First-principles data

1. an O vacancy near the interface of SiO2 on Si3N4, 5.2 Å into the amorphous SiO2 from interface 2, at a site bonded to 2 Si: hybrid DFT (HSE06) (remark: one site in one model; a metastable level; not converged with the cell's size; this method missed its lab check) E$_{t}$ − E$_{v}$ (+2/+1), a-Si$_{3}$N$_{4}$ 1.16 eV, separation between the amorphous Si$_{3}$N$_{4}$ conduction-band edge and the +2/+1 trap level, E$_{C}$ − E$_{t}$ 3.28 eV, E$_{t}$ − E$_{v}$ (+2/+1), a-SiO$_{2}$ 3.52 eV, separation between the amorphous SiO$_{2}$ conduction-band edge and the +2/+1 trap level, E$_{C}$ − E$_{t}$ 3.95 eV